Simulation summary

Q: What does MACE-MPA-0 (machine-learned potential) give for Sn2SiGeO8 (space group Immm)?
A: The bulk modulus K is 204 GPa.

Task: estimate the Stillinger-Weber (force field) result for HgCd2S2Se (space group Imm2).
Answer: bulk modulus K 59 GPa